Calculated properties

cyclo-C(CC)CCHCCHCH adsorbed on Ru(10$\bar{1}$1)
functional: RPBE//rev-vdW-DF2
remark: the same calculation in rev-vdW-DF2 missed its lab check
reaction energy of formation from gaseous CH$_4$ and gaseous H$_2$: 10.94 eV